{"formula": "orthorhombic CrVO4 (001) surface", "case": "terminated by half a layer of Cr, with O beneath", "xc": "r²SCAN+U", "outward displacement of the outermost Cr atoms relative to the slab centre [Å]": -0.35}
{"formula": "PaCl5", "sg": "C2/c", "case": "(010) surface, ending in Cl over 2 Cl", "xc": "r²SCAN+rVV10", "outward displacement of the outermost Cl atoms relative to the slab centre [Å]": 0.01}
{"formula": "ordered CuGa0.5Al0.5Se2 (001) surface", "sg": "I-42m, #121", "case": "terminated by half a layer of Cu, with 2 Se beneath", "xc": "DFT (r2SCAN)", "outward displacement of the outermost Cu atoms relative to the slab centre [Å]": -1.14}
{"formula": "Fe2AlB2 MAB phase (010) surface", "case": "terminated by half a layer of Al, with Fe beneath", "xc": "DFT (r2SCAN)", "outward displacement of the outermost Al atoms relative to the slab centre [Å]": -0.04}
{"formula": "Gd2NiO4 (110) surface", "sg": "I4/mmm, #139", "case": "terminated by half a layer of O, with Gd2NiO2 beneath", "xc": "r²SCAN+U", "outward displacement of the outermost O atoms relative to the slab centre [Å]": -0.26}
{"formula": "marcasite-type RuTe2 (101) surface", "case": "Te-terminated, with Ru beneath", "xc": "DFT (r2SCAN)", "outward displacement of the outermost Te atoms relative to the slab centre [Å]": -0.09}
{"formula": "ScTiSbO6", "sg": "P-31c", "case": "(10-12) surface, ending in 2 O over 2 O and TiSb", "xc": "DFT (r2SCAN)", "outward displacement of the outermost O atoms relative to the slab centre [Å]": -0.03}
{"formula": "IrSiTe", "sg": "P21/c", "case": "(100) surface, ending in Te over Ir", "xc": "DFT (r2SCAN)", "outward displacement of the outermost Te atoms relative to the slab centre [Å]": 0.15}
{"formula": "HfZr2Si2 (201) surface", "sg": "P4/mbm, #127", "case": "Si-terminated, with Zr beneath", "xc": "DFT (r2SCAN)", "outward displacement of the outermost Si atoms relative to the slab centre [Å]": 0.00}
{"formula": "SrGe(PO4)2", "sg": "C2/m", "case": "(11-2) surface, ending in O over O and 2 O", "xc": "DFT (r2SCAN)", "outward displacement of the outermost O atoms relative to the slab centre [Å]": -0.14}
{"formula": "WO(PO4)", "sg": "Pna21", "case": "(100) surface, ending in O over P", "xc": "r²SCAN+U", "outward displacement of the outermost O atoms relative to the slab centre [Å]": 0.06}
{"formula": "Y2Mg3Ag2 (010) surface", "sg": "C2/m, #12", "case": "Y2Mg3Ag2-terminated, with Y2Mg3Ag2 beneath", "xc": "DFT (r2SCAN)", "outward displacement of the outermost Y atoms relative to the slab centre [Å]": -0.20, "outward displacement of the outermost Ag atoms relative to the slab centre [Å]": -0.13}
{"formula": "Cs3AlAs2 (001) surface", "sg": "P2_1/c, #14", "case": "Cs-terminated, with Cs and As beneath", "xc": "r²SCAN+rVV10", "outward displacement of the outermost Cs atoms relative to the slab centre [Å]": -0.02}
{"formula": "LaRh3Ga2 (11-21) surface", "sg": "P6/mmm, #191", "case": "terminated by half a layer of Rh, with LaRh2Ga2 beneath", "xc": "DFT (r2SCAN)", "outward displacement of the outermost Rh atoms relative to the slab centre [Å]": -0.55}
{"formula": "Zr4NbGa3", "sg": "I4/mcm", "case": "(100) surface, ending in Zr over Ga", "xc": "DFT (r2SCAN)", "outward displacement of the outermost Zr atoms relative to the slab centre [Å]": -0.17}
{"formula": "Rb3BP2 (001) surface", "sg": "C2/c, #15", "case": "Rb-terminated, with P beneath", "xc": "r²SCAN+rVV10", "outward displacement of the outermost Rb atoms relative to the slab centre [Å]": -0.14}
{"formula": "γ-MnS (10-10) surface", "case": "MnS-terminated, with MnS beneath", "xc": "DFT (r2SCAN)", "outward displacement of the outermost S atoms relative to the slab centre [Å]": 0.13, "outward displacement of the outermost Mn atoms relative to the slab centre [Å]": -0.56}
{"formula": "SrMn(CO3)2", "sg": "R-3", "case": "(10-14) surface, ending in O over O and SrMnC2O2", "xc": "r²SCAN+U", "outward displacement of the outermost O atoms relative to the slab centre [Å]": -0.29}
{"formula": "Nb2BN (001) surface", "sg": "Cmcm, #63", "case": "Nb2BN-terminated, with Nb2BN beneath", "xc": "DFT (r2SCAN)", "outward displacement of the outermost B atoms relative to the slab centre [Å]": -0.04, "outward displacement of the outermost N atoms relative to the slab centre [Å]": -0.07}
{"formula": "ordered Hf0.2Zr0.8C (101) surface", "sg": "I4/mmm, #139", "case": "terminated by half a layer of C, with Zr, C, Zr, C and Hf beneath", "xc": "DFT (r2SCAN)", "outward displacement of the outermost C atoms relative to the slab centre [Å]": -0.22}
{"formula": "Hf2Au", "sg": "I4/mmm", "case": "(001) surface, ending in half a plane of Au over Hf", "xc": "DFT (r2SCAN)", "outward displacement of the outermost Au atoms relative to the slab centre [Å]": -0.21}
{"formula": "Ti3Sn2O10 (010) surface", "sg": "Cmm2, #35", "case": "terminated by 5 O, with Ti6Sn4O10 beneath", "xc": "DFT (r2SCAN)", "outward displacement of the outermost O atoms relative to the slab centre [Å]": 0.02}
{"formula": "ScHf4N5 (0001) surface", "sg": "R-3m, #166", "case": "terminated by half a layer of Sc, with N beneath", "xc": "DFT (r2SCAN)", "outward displacement of the outermost Sc atoms relative to the slab centre [Å]": -0.20}
{"formula": "ordered Mg0.4Cd0.6Se (1110) surface", "sg": "I-4m2, #119", "case": "Mg2Cd3Se5-terminated, with Mg2Cd3Se5 beneath", "xc": "r²SCAN+rVV10", "outward displacement of the outermost Se atoms relative to the slab centre [Å]": 0.17, "outward displacement of the outermost Cd atoms relative to the slab centre [Å]": -0.49, "outward displacement of the outermost Mg atoms relative to the slab centre [Å]": -0.46}